Crystal; Space group; System; Theory; Remark; Result
Ba2BiTaO6; R-3; +2% biaxial strain in the (0001) plane, other dimensions held; DFT-LDA; doubtful; hole mass (harmonic mean over directions) 0.460 m_e
zirconium titanate; Cmmm; biaxial ε∥ = +1%, (001) plane; r2SCAN meta-GGA; -; hole mass (harmonic mean over directions) 2.238 m_e
HfZrGe2O8; I-4; -1.5% biaxial strain in the (001) plane; DFT (PBEsol); doubtful; hole mass (harmonic mean over directions) 1.407 m_e
magnesium molybdate; I4₁/amd; -; TPSS; -; hole mass (harmonic mean over directions) 3.776 m_e
tantalum pentoxide; Cmmm; -; r²SCAN+rVV10; -; hole mass (harmonic mean over directions) 2.092 m_e
Hf₂ZrBa₃O₉; Cmmm; -; DFT (PBE); doubtful; hole mass (harmonic mean over directions) 1.247 m_e
HfSnSi2O8; I-4m2; -; DFT-LDA; -; hole mass (harmonic mean over directions) 2.229 m_e
Zn₂As₃I; C2/c; -; GLLB-SC; -; hole mass (harmonic mean over directions) 0.491 m_e
Zn₃S₂Se; Cm; -0.8% uniaxial strain parallel to [100]; DFT (PBEsol); -; "hole mass (harmonic mean over directions) 0.380 m_e; energy relative to the unstrained cell 0.402 meV/atom; uniaxial stress, positive in tension -0.708 GPa"
RuTiO₃; Cc; -; DFT (PBE); doubtful; hole mass (harmonic mean over directions) 2.077 m_e
GaAl₂BAs₄; P-42m; biaxial ε∥ = +1.2%, (001) plane; DFT-LDA; -; hole mass (harmonic mean over directions) 0.160 m_e
Cd4SSe2Te; Cm; -2% uniaxial strain along [010]; DFT (PBE); -; "hole mass (harmonic mean over directions) 0.141 m_e; energy relative to the unstrained cell 1.778 meV/atom; uniaxial stress, positive in tension -0.901 GPa"
AgLi₂Cl₃; Immm; -; DFT (PBE); -; hole mass (harmonic mean over directions) 1.353 m_e
Mo₃WTe₈; Imm2; -; DFT-LDA; doubtful; hole mass (harmonic mean over directions) 1.385 m_e
Na3SbS4; I-43m; -; DFT-LDA; -; hole mass (harmonic mean over directions) 0.926 m_e
Al₂GaYN₄; Cm; -; DFT-LDA; -; hole mass (harmonic mean over directions) 1.721 m_e
MoWO₆; Amm2; -; DFT (PBE); doubtful; hole mass (harmonic mean over directions) 1.672 m_e
cesium calcium hydride; Pm-3m; biaxially strained by +2% in the (111) plane, cell otherwise fixed; DFT (PBEsol); -; hole mass (harmonic mean over directions) 0.760 m_e
corundum-type indium oxide; -; +1.5% shear, axes [1-100] and [0001]; DFT (PBEsol); doubtful; hole mass (harmonic mean over directions) 1.573 m_e
NbGaSr₂N₄; P4mm; -; DFT (PBEsol); doubtful; hole mass (harmonic mean over directions) 0.713 m_e
PbSiP₂; R3m; -; optB88-vdW; doubtful; hole mass (harmonic mean over directions) 0.473 m_e
Al₄ZnMgO₈; Cm; biaxial ε∥ = -1.5%, (001) plane; DFT (PBE); -; "hole mass (harmonic mean over directions) 3.409 m_e; energy relative to the unstrained cell 3.925 meV/atom; mean in-plane stress, positive in tension -4.000 GPa"
ScAlN2; P3m1; at 15 GPa; DFT (PBE); -; hole mass (harmonic mean over directions) 0.410 m_e
HfPN₃; Amm2; -; AM05; doubtful; hole mass (harmonic mean over directions) 0.877 m_e
Pb4SSeTe2; Pm; -; rSCAN; doubtful; hole mass (harmonic mean over directions) 0.145 m_e
In3GaTeSe3; P3m1; -2% uniaxial strain along [0001]; PBE+D3(BJ); doubtful: the gap is so narrow that the bands may be inverted; hole mass (harmonic mean over directions) 0.071 m_e
LiRbS; P4/nmm; -; RPBE; doubtful; hole mass (harmonic mean over directions) 1.221 m_e
Mg₃N₂O₈; P2₁/c; -; PBE+D3; doubtful; hole mass (harmonic mean over directions) 7.118 m_e
Nb₂YLaO₈; C2; biaxial ε∥ = +4.5%, (010) plane; DFT (PBEsol); -; "hole mass (harmonic mean over directions) 1.720 m_e; energy relative to the unstrained cell 41.36 meV/atom; mean in-plane stress, positive in tension 10.54 GPa"
ZnMgGe₂O₆; R3; -; DFT (PBEsol); -; "hole mass (harmonic mean over directions) 2.192 m_e; shear modulus (Hill average) 80.63 GPa; Young's modulus (Hill average) 210.1 GPa; elastic constant C11 353.9 GPa; elastic constant C12 147.0 GPa"
CdLi₂SiSe₄; I-4; biaxial ε∥ = +2.4%, (001) plane; DFT (PBE); -; hole mass (harmonic mean over directions) 0.814 m_e
ZnMg₂O₃; P-3m1; biaxial ε∥ = +3%, (0001) plane; DFT-LDA; doubtful; hole mass (harmonic mean over directions) 1.120 m_e